Task: estimate the LDA result for the (100) surface of PdNiGe2 [Pmn21] (7.1 Å film).
Answer: density of states within about 0.2 eV of the Fermi level 0.475 states/eV per atom

Q: What does PBEsol give for a (110)-oriented B2 FeCo surface [No. 221] (9.9 Å film)?
A: The density of states within about 0.2 eV of the Fermi level is 0.655 states/eV per atom, the spin polarisation near the Fermi level is -52.71 % and the largest spin moment on one atom is 2.826 μB.